Calculated properties

- Cu2ScN2I in I-4m2: SevenNet-l3i5 (machine-learned potential) formation energy -0.3 eV/atom
- orthorhombic Li2Ag2SO in Immm, No. 71: GGA-PBEsol (remark: doubtful: it includes the strain energy of another functional's geometry) formation energy -0.8 eV/atom